Calculated properties

Calculations on an O atom (bonded to 2 In and 2 Zn at 2.05 to 2.19 Å) in amorphous indium zinc oxide with an atomic In:Zn ratio of 2:1 (defect-free, quenched sample 2) with LAK on r²SCAN geometries (remark: such values missed their lab check; a learned potential made the glass) yield a quadrupole coupling C_Q of ¹⁷O of -3.40 MHz.